Computed values

Compound; Case; Theory; Remark; Energy cost of deforming the surface to its adsorbed geometry [eV]; Distortion energy of the adsorbate, E_dist,ads [eV]; Interaction energy (E_int) of the distorted fragments, adsorbate and surface [eV]; non-local dispersion part of the adsorption energy [eV]
SiMe3(NMe2) adsorbed on amorphous HfO2 with 6.7 OH per nm²; coverage 0.84 per nm², intact; r²SCAN+rVV10; one small patch, and a learned potential made the glass; 0.30; 0.21; -1.69; -0.69
acetic acid adsorbed on α-cristobalite SiO2(101) with 4.9 F per nm²; coverage 0.61 per nm², intact; r²SCAN+rVV10; -; 0.07; 0.01; -0.63; -0.19
acetylacetone (enol) adsorbed on Si(111), with one CH3 on each top Si atom; coverage 0.87 per nm², intact; r²SCAN+rVV10; -; 0.00; 0.00; -0.41; -0.28
Si(nPr)Cl3 adsorbed on amorphous Al2O3 with 7.2 OH per nm²; undissociated, 0.90 molecules/nm²; r²SCAN+rVV10; "one small patch, and a learned potential made the glass; the surface is metastable, as it has a lower form; at best metastable, as a reacted form is lower in r2SCAN+rVV10; a bond of the surface opens"; 0.92; 2.67; -4.54; -0.50